DFT results

CaSnP2 (I-42d, tetragonal) by DFT (r2SCAN) -> average volume per atom 27.0 Å^3/atom
Rb2ZnTiO4 (P21, monoclinic) by hybrid DFT (HSE06) -> calculated minimum direct band gap 5.49 eV
Ta2Se (P4/nmm, tetragonal) by r2SCAN+rVV10, from the Fermi surface -> average plasma frequency 2.80 eV
BiGaO3 (Pm, monoclinic) by DD-r2SCANH with spin-orbit coupling -> calculated band gap E_g 3.56 eV